{"formula": "S4I2O15", "sg": "P1", "xc": "r²SCAN+rVV10", "specific heat capacity at constant volume c_V (T = 298 K) [kJ/(kg K)]": 0.551}